DFT results

* PdTeO4 in P21/c: r2SCAN mean Bader basin volume (Pd) 14.1 Å³, mean Bader basin volume (Te) 9.2 Å³, mean Bader basin volume (O) 12.3 Å³
* YAgTeSe in Cmm2: r2SCAN+rVV10 nearest neighbours (Ag–Se) 2.81 Å, nearest neighbours (Ag–Te) 2.81 Å, nearest neighbours (Y–Se) 2.84 Å
* Pd3PtAg3 in R-3: r2SCAN states at the Fermi level 0.69 per eV per atom
* Mg3NiO4 in Pm-3m: r2SCAN+U mean electron mass 1.60 m_e
* FeNbF6 in P-1: r2SCAN+U shifted to the HSE06 gap refractive index at 589 nm (along a) 1.60, refractive index at 589 nm (nearly perpendicular to the ac plane) 1.62, refractive index at 589 nm (at 27° from c) 1.67
* C6H5N2NaO6 in C2: r2SCAN+rVV10 shifted to the HSE06 gap theoretical onset above band gap 0.18 eV, onset of direct absorption at 10 per μm 2.73 eV, direct absorption at 589 nm 0.00 per μm, efficiency of an ideal solar cell 0.5 μm thick by direct absorption 7.7 %
* Ru₂NbIn in P4/mmm: r2SCAN states at the Fermi level 0.35 per eV per atom
* Ca₂Ag₄Zn₃In in P4̄m2: r2SCAN mean Bader charge (Ca) 1.43 e, mean Bader charge (Ag) -0.66 e, mean Bader charge (Zn) -0.10 e, mean Bader charge (In) 0.09 e
* SrPtRuO₆ in P312: r2SCAN bulk modulus 102 GPa
* AgFeF₅ in C2/c: r2SCAN+U mean spins with what they induce (Ag) 1 μB, mean spins with what they induce (Fe) 5 μB
* Na₂CrSbTe₄ in P2/m: r2SCAN+rVV10 nearest neighbours (Cr–Te) 2.81 Å, nearest neighbours (Sb–Te) 3.02 Å, nearest neighbours (Na–Te) 3.12 Å
* Ba2CaMg16 in R3m: r2SCAN mean Bader charge (Ba) 1.05 e, mean Bader charge (Ca) 1.19 e, mean Bader charge (Mg) -0.21 e